According to PBEsol, the band of the antisymmetric deformation of CH3 bonded to Si (6 modes per cell) at the reacting site after the step Si-H* + SiMe3Cl → Si-SiMe3* + HCl on H–Si(100)(2×1) with one Si–H bond per dimer atom (1.2 nm² cell) (remark: not checked against measurements; the product may have lower forms; rough, from few k-points) has an infrared intensity (per cell, summed over both in-plane directions) of 64 km/mol.

At the rev-vdW-DF2 level, the band of the Si-O stretch of O bonded to Hf and Si (mixed with the symmetric Hf-O stretch of O bonded to Hf and Si; the higher in wavenumber of 2 such; one mode per cell) at the reacting site after the step Hf-O-H* + SiCl4 → Hf-O-SiCl3* + HCl (earlier: HfCl4 binds at O-H and loses Cl as HCl, then H2O replaces the grafted group's Cl with OH, releasing HCl (three times)) on (101) surface of α-cristobalite SiO2 with 4.9 Q³ silanols/nm² (1.6 nm² cell) (remark: not checked against measurements; the product may have lower forms) shows an infrared intensity (per cell, field normal to the surface) of 140 km/mol.

At the rev-vdW-DF2 level, the band of the bend of GeH bonded to three Ge (2 modes per cell) at the reacting site before the step O-H* + Hf(NMe2)4 → O-Hf(NMe2)3* + HNMe2 on Ge(100)-(2×1), with one OH and one H on each dimer, and every OH on the same side of the row (1.3 nm² cell) (remark: not checked against measurements) shows an infrared intensity (per cell, field normal to the surface) of 0.5 km/mol.

At the rev-vdW-DF2 level, the band of the wag of NH2 bonded to two Si (one mode per cell) at the reacting site before the step N-MoF5* + N2H4 → N-MoF4(NHNH2)* + HF (earlier: MoF6 binds at N-H and loses F as HF; one surface proton had also moved) on NH2/NH-terminated β-Si3N4(0001) (6.0 NH2 nm⁻², 6.0 NH nm⁻²) (1.5 nm² cell) (remark: not checked against measurements) shows an infrared intensity (per cell, field normal to the surface) of 10 km/mol.

At the PBEsol level, the band of the bend of OH bonded to two Hf (the 5th highest in wavenumber of 5 such; one mode per cell) at the reacting site after the step O-H* + HfI4 → O-HfI3* + HI on hydroxylated m-HfO2(-111) surface (OH coverage: 2.3 nm⁻² terminal, 2.3 nm⁻² bridging) (1.3 nm² cell) (remark: not checked against measurements; the product may have lower forms; rough, from few k-points) shows an infrared intensity (per cell, summed over both in-plane directions) of 260 km/mol.